amorphous IZO (In:Zn = 80:20) was studied in r2SCAN+rVV10 (remark: a learned potential made the glass), where its density equals 6.73 g/cm^3.

Within a learned potential, amorphous Se-As-Te-Si (18 at.% As, 13.1 at.% Te and 5 at.% Si, balance Se) is found to have a density of 4.304 g/cm^3, a number density of 31.584 atoms/nm³ and an average coordination of 2.295.

amorphous W-Al-Ta (18 at.% Al and 7 at.% Ta, balance W) was studied in r2SCAN (remark: a learned potential made the glass; some cells are partly ordered), where its density equals 15.9 g/cm^3.

amorphous titanium zirconium silicon niobium oxide (Zr/(Ti+Zr+Si+Nb) = 0.28, Si/(Ti+Zr+Si+Nb) = 0.26, Nb/(Ti+Zr+Si+Nb) = 0.16) was studied in r2SCAN+rVV10 (remark: a learned potential made the glass), where its density equals 3.924 g/cm^3, its Young's modulus equals 88.607 GPa, its average cation coordination equals 5.304, its average bond distance equals 1.935 Å and its per-atom formation energy equals -3.195 eV atom⁻¹.

Within a learned potential, amorphous SiLaON (21.8 at.% Si, 18.6 at.% La, 35.8 at.% O and 23.8 at.% N) is found to have a density of 4.748 g/cm^3, a number density of 69.758 atoms/nm³ and a mean coordination of the cations of 5.449.

Within r2SCAN+rVV10, amorphous tantalum titanium aluminum oxide (Ti/(Ta+Ti+Al) = 0.38, Al/(Ta+Ti+Al) = 0.07) (remark: a learned potential made the glass) is found to have a density of 6.220 g/cm^3, a Young's modulus of 100.958 GPa, an average cation coordination of 5.545, an average bond distance of 1.943 Å and a per-atom formation energy of -3.118 eV atom⁻¹.

Within r2SCAN+rVV10, amorphous Si35Ti7Te58 oxide (remark: a learned potential made the glass) is found to have a density of 4.40 g/cm^3.

amorphous IGTO (In:Sn:Ga = 54:37:9) was studied in r2SCAN+rVV10 (remark: a learned potential made the glass), where its density equals 6.597 g/cm^3, its Young's modulus equals 112.055 GPa, its average cation coordination equals 5.675, its average bond distance equals 2.105 Å and its per-atom formation energy equals -1.787 eV atom⁻¹.